PBEsol run on ordered Mg0.25Cd0.5Zn0.25S [R3m, No. 160] finished: CBM effective mass = 0.17 m0
PBEsol run on MnZnF4 [P21/c], (010) surface, 4.8 Å film (remark: not the ground state) finished: surface energy γ = 0.49 J/m^2